DFT results

a-SiO₂ with a surface OH coverage of 4.1 per nm², reaction WF6 → WF5* + F* at a full inhibitor layer of (dimethylamino)trimethylsilane (bound by SiMe3(NMe2) + H* → SiC3H9* + C2H7N; 2.8 per nm²), 1.45 nm² cell, gas at 10 Pa / transition-state theory on ωB97M-V//r2SCAN+rVV10 (remark: not checked against measurements; from a constrained structure, not a true saddle; includes a rearrangement of the surface; one patch of a glass that a learned potential made; the product can fall back, so it assumes a further step that takes 1 s; the slab has a lower form; with estimated vibrations) / base-10 logarithm of the per-site net rate in s⁻¹ at 250 °C, assuming no competing reactions -18.0 / base-10 logarithm of the per-site net rate in s⁻¹ at 400 °C, assuming no competing reactions -17.2 / base-10 logarithm of the per-site net rate in s⁻¹ at 550 °C, assuming no competing reactions -16.7
a-HfO₂ with a surface OH coverage of 6.7 per nm², reaction O-H* + HfCp(NMe2)3 → O-Hf(C5H5)(NMe2)2* + HNMe2 (HfCp(NMe2)3 = (cyclopentadienyl)tris(dimethylamido)hafnium) at a full inhibitor layer of ethanol (bound by EtOH + OH* → C2H5O* + H2O; 5.9 per nm²), 1.19 nm² cell, gas at 10 Pa / transition-state theory on HSE06-D3(BJ)//r2SCAN+rVV10 (remark: not checked against measurements; a surface atom is drawn up, over an unknown barrier; an unconfirmed saddle; one patch of a glass that a learned potential made; with estimated vibrations) / base-10 logarithm of the per-site net rate in s⁻¹ at 150 °C, assuming no competing reactions -27.5 / base-10 logarithm of the per-site net rate in s⁻¹ at 250 °C, assuming no competing reactions -23.6 / base-10 logarithm of the per-site net rate in s⁻¹ at 350 °C, assuming no competing reactions -21.0
w-CoO(0001) with a bridging OH density of 5.7 × 10¹⁴ cm⁻² (Co native oxide model), reaction pyridine → C5H4N* + H* (by C-H scission), 1.40 nm² cell, gas at 10 Pa / transition-state theory on optB88-vdW//r2SCAN+rVV10 (remark: r2SCAN+rVV10 missed its lab check on sticking probabilities; a by-product's leaving isn't counted; a lower path may exist; includes a rearrangement of the surface; other bonds change too; the product can fall back, so it assumes a further step that takes 1 s; this method nearly closes the oxide's gap) / base-10 logarithm of the per-site net rate in s⁻¹ at 150 °C, assuming no competing reactions -3.5 / base-10 logarithm of the per-site net rate in s⁻¹ at 250 °C, assuming no competing reactions -4.7 / base-10 logarithm of the per-site net rate in s⁻¹ at 350 °C, assuming no competing reactions -6.0 / base-10 logarithm of the per-site net rate in s⁻¹ at 450 °C, assuming no competing reactions -6.9
bare TiN(100), reaction Ru(tmm)(CO)3 → Ru(tmm)(CO)2* + CO* (Ru(tmm)(CO)3 = tricarbonyl(trimethylenemethane)ruthenium) at a full inhibitor layer of butyltrihydroxysilane (bound by Si(nBu)(OH)3 → SiC4H11O3* + ½ H2; 5.6 per nm²), less one molecule per cell,, 1.78 nm² cell, gas at 10 Pa / transition-state theory on optB88-vdW//r2SCAN+rVV10 (remark: not checked against measurements; from a constrained structure, not a true saddle; the final products' energy is unknown; with estimated vibrations) / base-10 logarithm of the per-site net rate in s⁻¹ at 150 °C, assuming no competing reactions -78.5 / base-10 logarithm of the per-site net rate in s⁻¹ at 250 °C, assuming no competing reactions -64.0 / base-10 logarithm of the per-site net rate in s⁻¹ at 350 °C, assuming no competing reactions -54.0